[DFT-PBEsol] Al3As3In4P4 (space group R3m): electron band mass = 0.08 m_e
[PBEsol+D3(BJ)] O6P4S (space group P21/c), at 1 GPa: electron band mass = 1.34 m_e
[BLYP] GeMg6O8 (space group Fm-3m), +1.6% biaxial strain in the (001) plane, other dimensions held: electron band mass = 0.37 m_e
[r2SCAN+D3(BJ)] C5FeO5 (space group C2/c): electron band mass = 3.87 m_e
[DFT-PBEsol] orthorhombic copper zinc silicon sulfide, +4.5% uniaxial strain along [010]: electron band mass = 0.20 m_e
[HISS] weberite-type La3NbO7 (space group Pnma), -1.2% biaxial strain in the (100) plane (remark: doubtful): electron band mass = 1.74 m_e
[PBEsol+D3(BJ)] C26H26Cl2N2S3 (space group P-1): electron band mass = 1.95 m_e
[DFT-PBEsol] BaGe3O4 (space group P-62c), +2.4% biaxial strain in the (10-10) plane: electron band mass = 0.49 m_e
[rev-vdW-DF2] NbCl4 (space group C2/m): electron band mass = 2.15 m_e
[DFT-r2SCAN] filled beta-cristobalite-type CsN2Ta: electron band mass = 0.39 m_e
[HSE12s] ordered Cs0.5Na0.5Br (space group P4/nmm), on the lattice of CsAgBr2: electron band mass = 0.36 m_e
[DFT-PBEsol] CdMgS2 (space group I-42d), on the lattice of PbMgS2: electron band mass = 0.18 m_e
[BLYP] AuRhO2 (space group R-3m), +1.8% shear strain between [1-100] and [0001] (remark: doubtful): electron band mass = 0.49 m_e
[DFT-r2SCAN] ordered In0.6Al0.4P (space group R3m), -2% biaxial strain in the (11-20) plane: electron band mass = 0.39 m_e
[HSE06+D3(BJ)] C8H18N4O6 (space group P21/c), at 1 GPa: electron band mass = 4.19 m_e
[DFT (LDA)] C4Cl6 (space group C2/m), at 6 GPa (remark: doubtful): electron band mass = 1.03 m_e
[HSE06+D3(BJ)] CFI3 (space group Pnma), at 1.5 GPa (remark: doubtful): electron band mass = 1.57 m_e
[rSCAN] AgF6PtRb (space group P312) (remark: doubtful): electron band mass = 5.39 m_e
[DFT (LDA)] C3H6N8 (space group P-1), at 1.5 GPa (remark: doubtful): electron band mass = 4.26 m_e
[DFT-PBEsol] BaNaTe3Y (space group Cmcm): electron band mass = 0.46 m_e
[HSE06+D3(BJ)] C10H4N2S2 (space group P-1), at 4 GPa: electron band mass = 1.60 m_e
[r2SCAN+D3(BJ)] AlB3Ga2N6 (space group P-62m): electron band mass = 0.67 m_e
[SCAN] GeO4Ti (space group P21/c): electron band mass = 1.28 m_e
[r2SCAN+D3(BJ)] Au2C2N2OS (space group Pm): electron band mass = 0.92 m_e